Calculated properties

Formula, Space group, Case, Functional, Remark, Surface energy [J/m²]
rhombohedral V4Mo(0001) slab, #166, 4.3-Å-thick slab, HSE12s, doubtful: it includes the strain energy of another functional's geometry, 2.9
rhombohedral YAgSSe(10-11) slab, #166, 11.2-Å-thick slab, MS1, doubtful: it includes the strain energy of another functional's geometry, 0.7
trigonal Mg6Pd2Cu(11-20) slab, #164, 9.1-Å-thick slab, vdW-DF3-opt2, doubtful: it includes the strain energy of another functional's geometry, 0.9
monoclinic Y2FeC2(001) slab, #12, 11.3-Å-thick slab, DFT-HSE06, doubtful: it includes the strain energy of another functional's geometry, 1.9
In2VO5, Cmcm, "(001) surface, 15.4 Å film", DFT-HSE06, doubtful: it includes the strain energy of another functional's geometry, 0.6
trigonal Hg2ZnSe3(11-20) slab, #156, 8.4-Å-thick slab, PBEsol+D3(BJ), doubtful: it includes the strain energy of another functional's geometry, 0.5
monoclinic ordered In0.4Al0.6P0.8Sb0.2(010) slab, #8, 8.2-Å-thick slab, PET-OMat-S (machine-learned potential), -, 0.6
orthorhombic CsCuSe(100) slab, #63, 10.9-Å-thick slab, DFT-PBEsol, -, 0.3
tetragonal LaCu2SnSb(110) slab, #129, 6.6-Å-thick slab, MACE-MPA-0 (machine-learned potential), "doubtful: the cells may differ in a second way, such as a distortion that only some of them made, so their differences needn't come from the stated change", 0.8
monoclinic Lu2Zr2O7(010) slab, #12, 9.2-Å-thick slab, DFT-r2SCAN, -, 1.4
MgZnO2, Pmc21, "(010) surface, 11.2 Å film", DFT-PBEsol, -, 1.3
cubic NH4At(110) slab, #215, 15.4-Å-thick slab, DFT-HSE06, -, 0.1